First-principles data

* wurtzite-stannite Cu2CdGeS4 [Pmn21], +0.8% uniaxial strain along [001]: r2SCAN meta-GGA electron band mass 0.15 m_e
* Mg2Zn3S5 [Imm2]: MVS electron band mass 0.25 m_e
* orthorhombic indium monosulfide [Pnnm], shear strain of +1.5% between the [010] and [001] directions: mBEEF electron band mass 0.41 m_e; vs experiment: unstrained InS (orthorhombic, Pnnm): electron mass = 0.4 m_e
* tetragonal Ga5P2AsSb2 [I-4m2], (001) biaxial strain, ε_∥ = -3%, ε_⊥ = 0: DFT (PBEsol) electron band mass 0.09 m_e
* trigonal Li14P2N6O3 [P-3], (0001) biaxial strain, ε = +1.2%: r2SCAN meta-GGA electron band mass 0.66 m_e
* rhombohedral Sr2PI [R-3m]: DFT (PBEsol) electron band mass 0.42 m_e
* rhombohedral trimethylamine borane [R3m]: r2SCAN+D3(BJ) (remark: doubtful) electron band mass 0.81 m_e
* orthorhombic Li2CdSiSe4 [Pmn21]: r2SCAN meta-GGA electron band mass 0.23 m_e
* tetragonal KHBr2 [I4/mcm], shear strain of +1.5% between the [001] and [100] directions: rSCAN electron band mass 0.35 m_e
* orthorhombic Si2CN4 [Aea2], +1% uniaxial deformation along [010]: DFT (PBEsol) electron band mass 0.99 m_e
* monoclinic TeSO4 [C2/c], at 2 GPa: rev-vdW-DF2 (remark: doubtful) electron band mass 1.30 m_e
* Cd3ZnSeTe3 [P3m1]: r2SCAN meta-GGA electron band mass 0.10 m_e